Computed values

crystal & space group & system & functional & ionization potential [eV] \\
\hline
(010)-oriented Li$_{2}$MgBr$_{4}$ surface & Cmmm, #65 & terminated by half a plane of MgBr$_{2}$, with Br beneath, from the bulk band edges & HSE06 hybrid DFT & 7.72 \\